Simulation summary

Substitutional C on the B site paired with substitutional C on the N site ($\mathrm{C_{B}}$–$\mathrm{C_{N}}$) in h-BN in P6$_3$/mmc, no. 194 (at the measured lattice, charge +1, spin 1/2, about C2v symmetry, nucleus: N with 3 B at 1.43 to 1.46 Å, 2.57 Å from the atom with the most spin, mean of 2 alike) was studied in DD-PBE0 on HSE06 geometries, where its isotropic ¹⁴N hyperfine coupling a equals 0.84 MHz, its axial ¹⁴N hyperfine coupling b (A∥ = a + 2b) equals 1.43 MHz, its quadrupole coupling eQVzz/h of ¹⁴N equals -0.18 MHz and its net spin on the atom (in its Voronoi cell) equals 0.027 electrons.

the dissociation of adsorbed Al(CH$_3$)$_2$Cl into adsorbed Al(CH$_3$)Cl and CH$_3$ on the Al/Ir-terminated IrAl(110) surface bearing 2.9 PF$_3$ per nm² (1.02 nm² of surface per periodic cell) was studied in harmonic transition-state theory on r2SCAN+rVV10//rev-vdW-DF2 (remark: the same calculation in rev-vdW-DF2 missed its lab check on clean surfaces' barriers; a bond is so stretched that an adsorbate may be little more than its pieces; it may split as it lands; the saddle has no imaginary mode on a rigid slab; may be too fast, as any rise to the separated fragments isn't counted), where its log10 of the forward rate constant in s⁻¹ (200 °C) equals 11.8, its log10 of the forward rate constant in s⁻¹ (300 °C) equals 12.0 and its log10 of the forward rate constant in s⁻¹ (400 °C) equals 12.1.

the reaction TiCpCl3* → Ti(cyclo[CCHCHCHCH])Cl3* + H* on Si-terminated C54-TiSi2(111) precovered with 17.6 Ti per nm² (1.36 nm² cell) was studied in rev-vdW-DF2 (remark: this method missed its lab check on clean surfaces' barriers; the program warned about an electronic state; an adsorbed state may be short-lived; it may split as it lands; only an estimate, as no saddle converged; further bonds break past the saddle), where its activation barrier from the adsorbed reactant equals 0.51 eV.

Within r2SCAN ΔSCF on r2SCAN+rVV10 geometries, a surface O atom (bonded to 2 H and Zn; donating an H bond to O; 0.6 Å above the adsorbate-free surface's top heavy atom) beside reacted trisilylamine (split into H8NSi3 (on O and Zn) and H (on Zn)) on hydroxylated (0001) surface of wurtzite ZnO with 5.6 bridging OH groups per nm² (areal coverage of 0.92 per square nanometer) (remark: its lab check passed, but had no case like this; the slab has an unscreened polarization field; other products may be lower) is found to have a final-state (screening) part of the O 1s shift (relative to the substrate's own line) of 1.89 eV.

Within DD-RSH-CAM, C on Mo's site in 2H-MoS2 in P63/mmc (remark: a charge may not be stable) is found to have a lowest stable charge of -2 e.

The band of the S-H stretch of weakly hydrogen-bonded SH2 bonded to Zn (the 3rd highest in wavenumber of 3 such; 2 modes per cell) at the reacting site before the step S-H* + SiMe3(NMe2) → S-SiMe3* + HNMe2 on zinc-blende ZnS(110) with 1 ML of H$_2$S (one per surface Zn), one-third dissociated into SH and H (cell covering 1.2 square nanometres) was studied in r2SCAN+rVV10 (remark: not checked against measurements), where its infrared intensity (per cell, field normal to the surface) equals 0.5 km/mol.

Within r2SCAN+rVV10//rev-vdW-DF2, the reaction Mo(NH3)P(PF3)* → Mo(NH3)(PF3)* + P* on Mo/N-terminated β-Mo2N(001) (remark: this method puts whole depositions too far uphill) is found to have a reaction energy (each species adsorbed separately) of 0.60 eV.

The reaction N-H* + Sn(tBu)(NMe2)3 → N-Sn(tBu)(NMe2)2* + HNMe2 (first ligand exchange) on (0001)-oriented beta-Si$_3$N$_4$ with surface concentrations of 6.0 NH$_2$/nm2 and 6.0 NH/nm2 (calculated in a cell of 1.50 square nanometers) was studied in HSE06-D3(BJ)//r2SCAN+rVV10, where its calculated gap of the thin slab with its surface states (before the step) equals 4.14 eV, its highest occupied level of the slab (before the step, relative to vacuum) equals -4.86 eV, its lowest unoccupied level of the slab (before the step, relative to vacuum) equals -0.73 eV, its calculated gap of the thin slab with its surface states (at the transition state) equals 3.91 eV, its calculated gap of the thin slab with its surface states (after the step, with any gaseous product gone) equals 4.03 eV and its highest occupied level of the slab (after the step, with any gaseous product gone, relative to vacuum) equals -4.85 eV.

Within DFT-PBEsol, 2-atom Rh cluster on H-covered Ge(100)-(2×1), each dimer atom bearing one H (lowest-energy configuration found, surface reaction allowed) (remark: the same calculation in r2SCAN+rVV10 missed its lab check; an atom lies within the surface; the lowest form lies wholly beneath the top layer; it reacts with the surface, and a lower structure may well be missing) is found to have a binding energy per atom against isolated adatoms (positive if bound) of 0.76 eV and an energy per atom relative to the bulk metal of 0.67 eV.

The reaction Si-H* + Al(OiPr)3 → Si-Al(OiPr)2* + iPrOH (ligand exchange on a hydrogen-ended surface) on Si(100)-(2×1), with one H on each dimer atom (1.18 nm² cell) was studied in r2SCAN+rVV10, where its zero-point correction to the adsorption energy before reaction equals 0.00 eV and its zero-point correction to the reaction energy (from the separated reactants to the separated products) equals 0.07 eV.

The band of the rock of CH3 bonded to Si (the highest in wavenumber of 3 such; 3 modes per cell) at the reacting site before the step O-SiMe3* + AlCl3 → O-AlCl2* + SiMe3Cl (earlier: SiMe3(NMe2) binds at O-H and loses NMe2 as HNMe2) on (101)-oriented alpha-cristobalite SiO$_2$ with 4.9 Q3 Si-OH surface sites per nm² (cell covering 1.6 square nanometres) was studied in rev-vdW-DF2 (remark: not checked against measurements), where its infrared intensity (per cell, field normal to the surface) equals 15 km/mol.

Within r2SCAN ΔSCF on r2SCAN+rVV10 geometries, a surface Zr atom (bonded to 6 O, and to Cl of the adsorbate; 1.5 Å below the adsorbate-free surface's top heavy atom; one of 2 alike) beside intact adsorbed MoOCl4 on hydroxylated m-ZrO$_2$($\bar{1}$11) at a bridging OH coverage of 4.5 nm⁻² (areal coverage of 0.75 per square nanometer) (remark: its lab check passed, but had no case like this; its calibration, in a metal, may not carry over; a bond of the surface opens; less sure for a transition metal in a compound) is found to have a core-level Zr 3d5/2 binding energy (from the vacuum level of the adsorbate-free surface, calibrated to one measured line) of 186.18 eV.

gaseous GeMe2(OMe)2 (name: dimethoxydimethylgermane) was studied in binary-encounter-Bethe (BEB) theory on Hartree-Fock orbitals with an ωB97M-V threshold (remark: this method missed its lab check), where its peak total electron-impact ionization cross section equals 17.1 Å².

Interstitial H (charge -1; with two electrons trapped on metals) in amorphous Ga2O3 was studied in DFT-r2SCAN (remark: not checked against measurements; a learned potential made the glass; with the core hole its sign may differ; some sites may ionize in a larger cell; most sites include a lasting rearrangement of the glass), where its scatter (1σ) of the initial-state O 1s binding-energy shift (among 34 sites, each averaged over the O other than a hydroxyl's within 4 Å of the defect, relative to the same atoms without it) equals 0.10 eV.

Within DFT-r2SCAN, an O dangling bond (backed by one Si) with added F near the interface of SiO2 on Si(001) (model 3) (5.4 Å into the amorphous SiO2 from interface 1) (remark: one site in one model; the site was built around H, so may be tight; a lower structure may be missing; the passivant doesn't stay bonded at the defect; the defect moves or rebonds away from this site; not checked against measurements) is found to have a binding energy (positive if bound) relative to interstitial F 5.2 Å into the amorphous SiO2 (Fermi level at the VBM of Si) of -0.38 eV, a binding energy (positive if bound) relative to interstitial F 5.2 Å into the amorphous SiO2 (Fermi level at mid-gap of Si) of -0.76 eV and a binding energy (positive if bound) relative to interstitial F 5.2 Å into the amorphous SiO2 (Fermi level at the CBM of Si) of -1.14 eV.

Substitutional Ca on the Hf site paired with interstitial Cu ($\mathrm{Ca_{Hf}}$–$\mathrm{Cu_{i}}$) in monoclinic HfO$_2$ in P2$_1$/c, no. 14 (most favourable atomic arrangement for each defect charge) was studied in DD-r2SCAN (remark: the supercell may bias an open shell's anisotropy; not checked against measurements), where its slope of the formation energy with tensile biaxial strain in the (001) plane (charge 0) equals -229 meV/% and its slope of the formation energy with tensile strain under uniaxial stress along [100] (charge 0) equals -135 meV/%.

The reaction Si-H + HCl → Si-Cl + H2 of one molecule with one Si-H bond in hydrogenated amorphous silicon carbonitride (a-SiCN:H, 21 at.% H, Si$_{46}$N$_{32}$C$_{26}$H$_{28}$ cell) (at one 1.49 Å bond picked as typical, with the attacked Si bonded to 1 H, 1 N and 2 C, and the leaving H to 1 Si, at the transition state) was studied in r2SCAN+rVV10 (remark: the glass is a bond-switching model; other bonds change too), where its imaginary wavenumber with the rest of the glass held still equals 220 cm-1, its distance from the attacked Si to the leaving H equals 1.74 Å, its distance from the attacked Si to the molecule's Cl equals 2.88 Å, its distance from the molecule's Cl to the transferred H equals 1.78 Å and its distance from the leaving H to the transferred H equals 0.83 Å.

the hfac⁺ (rearranged) + PdF + 2 e⁻ dissociative-ionization channel of e⁻ + PdF(hfac) in the gas phase (hfac: hexafluoroacetylacetonato) was studied in PBE0-D3(BJ)//ωB97X-D3(BJ) (remark: not checked against measurements), where its thermochemical threshold energy at 0 K equals 12.90 eV.

Ga on Si's site next to interstitial H in 4H-SiC in P63mc (4H polytype, charge -1, spin 1/2, on the quasi-cubic site of Si, about Cs symmetry, nucleus: C with 3 Si at 1.85 to 1.87 Å, 1 Ga at 2.01 Å and 1 H at 2.07 Å, 2.07 Å from the atom with the most spin, mean of 2 alike) was studied in DD-PBE0 on HSE06 geometries (remark: this charge is never the stable one), where its isotropic ¹³C hyperfine coupling a equals 27.8 MHz, its axial ¹³C hyperfine coupling b (A∥ = a + 2b) equals 4.77 MHz and its net spin on the atom (in its Voronoi cell) equals 0.045 electrons.

The ligand transfer F* + BBr3 → Br* + BFBr2, which hands Br to a top Al atom (originally bonded to 5 F) on fivefold-coordinated site on the α-AlF$_3$ (01$\bar{1}$2) surface (simulation cell with a 1.92 nm² cross-section parallel to the surface) was studied in HSE06-D3(BJ)//r2SCAN+rVV10 (remark: not checked against measurements; the ligand ends on another atom), where its reaction energy (from the most strongly bound state found to the separated products) equals 1.20 eV.

An In atom (bonded to 5 O; 2.76 Å from the defect) at interstitial H (charge -1; as H on metal; nearest metals In at 1.8 Å, Zn at 2.2 Å, In at 2.8 Å, In at 3.2 Å and In at 3.2 Å) in amorphous indium gallium zinc oxide with an atomic ratio of In:Ga:Zn = 10:1:1 was studied in HSE06 on r2SCAN geometries (remark: such values missed their lab check, which had only other elements; a learned potential made the glass; usually not the lowest form at this charge; includes a lasting rearrangement of the glass; the sign means little, as η is near 1), where its quadrupole coupling C_Q of ¹¹⁵In equals 296 MHz.

Within r2SCAN with semicore states, a Zn atom (bonded to 5 O at 1.91 to 2.36 Å) in amorphous InZnO_x (In/Zn = 2/1) (non-defective cell, melt-quench realization 8) (remark: such values missed their lab check; a learned potential made the glass) is found to have a quadrupole coupling C_Q of ⁶⁷Zn of -23.7 MHz.

$\mathrm{Br_{i}}$ diffusion in Pt in Fm$\bar{3}$m, no. 225 (P_HBr = P_H$_2$ = 1 bar, hypothetical dilute solution with compound formation suppressed) was studied in r2SCAN + harmonic transition-state theory (remark: not checked against measurements; run without spin, though r2SCAN would give the crystal moments; the small cell strains the interstitial, raising its energy; the small cell strains the saddle, raising its energy), where its log10 of the permeability in atoms/(m s) (100 °C) equals -88.3, its log10 of the permeability in atoms/(m s) (400 °C) equals -41.4 and its log10 of the permeability in atoms/(m s) (800 °C) equals -19.5.

a neutral 180° domain wall in SnS-type monolayer PbGeS$_2$ with Ge and S on top and Pb and S at the bottom (initial wall position on a row containing the top metal, 10-cell supercell holding two walls) was studied in DFT (LDA) (remark: not checked against measurements; the wall may be at a saddle, and functionals differ widely), where its wall energy (negative if stripes are preferred) equals 43.82 meV/Å, its wall width (from the steepest gradient between rows) equals 5.9 Å and its peak polar displacement between the walls as a share of the uniform layer's equals 1.12.

the second transition state in the aqueous cleavage of the Sn-O bond of Sn(OH)F2-OSn(OH)3 (a cluster model of SnO2) by HF2⁻ (3 further explicit waters, etchant at 1 mol/L, a path on which the metal first binds the new group; at this point: Sn-F forms, Sn-O breaks and H transfer) was studied in B3LYP-D4/C-PCM, where its Sn-O distance (bond to the leaving group) equals 2.107 Å, its magnitude of the imaginary frequency equals 174 cm-1, its Sn-F distance (forming bond) equals 2.514 Å and its angle between the forming bond and the bond to the leaving group equals 67 degrees.

Within PBEsol + non-self-consistent spin-orbit coupling on rescaled r2SCAN geometries, a free-standing 0.45 nm thick (0001) film of Re in P63/mmc (2 atomic layers, 300 K, current along [11-20]) (remark: not checked against measurements) is found to have a ballistic conductance per width of 8.53 G₀/nm, a ballistic conductance per cross-sectional area of 1.49 ×10¹⁵ S/m², a ratio to the bulk's ballistic conductance per area of 1.53 and a ratio to the bulk's conductivity (at the same constant relaxation time) of 1.39.

An In atom (neighbours O at 2.09, 2.17, 2.17, 2.17 and 2.39 Å; H at 1.92 Å; nearest metal Zn at 2.86 Å; 1.92 Å from the defect) at interstitial H (charge -1; as H on metal; nearest metals In at 1.9 Å, In at 2.0 Å, Zn at 2.8 Å, In at 2.9 Å and Zn at 3.1 Å) in amorphous InZnO_x (In/Zn = 1/2) was studied in LAK ΔSCF on r2SCAN geometries (remark: not checked against measurements; a learned potential made the glass; usually not the lowest form at this charge; without the cell's charged background, about 0.2 eV higher per unit of positive charge), where its core-level In 3d binding-energy shift (relative to its element's mean in the defect-free film) equals -0.28 eV.

the F⁻-mediated scission of the Si–O bond of Si(CF$_3$)(OH)$_2$-OSiH$_3$, a cluster model of a low-κ film or a silane monolayer, in water (3 additional explicit water molecules, 1 M etchant, associative mechanism) was studied in r2SCAN-D4/SMD//B3LYP-D4 (remark: this method missed its lab check; the change with temperature is unreliable), where its log10 of the Eyring rate per bond in s⁻¹ (80 °C, 1 mol/L of etchant) equals 2.8.

An O atom (neighbours Ga at 1.92 Å (which has 4 O), Ga at 1.99 Å (4 O), In at 2.10 Å (5 O), Zn at 2.32 Å (4 O); 3.8 Å from the defect) at an O vacancy (charge +2; the missing O was bonded to 2 Ga and 1 Zn; nearest metals Zn at 1.9 Å, Ga at 2.2 Å, Zn at 2.5 Å, Zn at 2.6 Å and Ga at 2.9 Å) in amorphous indium gallium zinc oxide with an atomic ratio of In:Ga:Zn = 1:1:2 was studied in r2SCAN with a full core hole (remark: such values missed their lab check; a learned potential made the glass; includes a lasting rearrangement of the glass), where its shift of the onset of the O K-edge absorption (relative to the same atom without the defect) equals 0.44 eV and its shift of the centroid of the O K-edge absorption (relative to the same atom without the defect) equals -0.65 eV.

Within DFT-HSE06, an O vacancy near the interface of Al2O3 on In0.5Ga0.5As(110) (4.2 Å into the amorphous Al2O3 from interface 2, the lower (110) face of In0.5Ga0.5As against Al2O3, at a site bonded to 3 Al) (remark: one site in one model) is found to have a net spin moment (charge state +1) of 1 μB, a shortest distance across the vacancy, Al-Al (charge state +1) of 2.75 Å and a largest Hirshfeld spin of one atom, on Al (charge state +1) of 0.32 μB.

One triplet O2 molecule in amorphous GeS2 was studied in transition-state theory on r2SCAN+rVV10 (remark: not checked against measurements; a learned potential made the glass; the search can miss sites where the gas takes an electron or reacts; uncertain by an order of magnitude or more; a real film may be far more permeable; in some cells one of the path's saddles is unconfirmed, so the barrier may be too low, or the top is approximate, as no saddle converged), where its log10 of the permeability in mol/(m s Pa) (dilute gas, 25 °C, median over 5 cells) equals -20.3, its log10 of the permeability in mol/(m s Pa) (dilute gas, 200 °C, median over 5 cells) equals -18.2 and its log10 of the permeability in mol/(m s Pa) (dilute gas, 400 °C, median over 5 cells) equals -17.1.

Al at a substitutional site paired with Ge at a substitutional site ($\mathrm{Al_{C}}$–$\mathrm{Ge_{C}}$) in C in Fd$\bar{3}$m, no. 227 (charge +1, atom: Ge with 3 C at 1.82 Å and 1 Al at 2.25 Å, part of the defect) was studied in HSE06 ΔSCF on r2SCAN geometries (remark: such values missed their lab check; one k-point can split like atoms by about 0.3 eV), where its core-level Ge 2p binding-energy shift (relative to Ge on C's site at charge 0) equals 1.34 eV.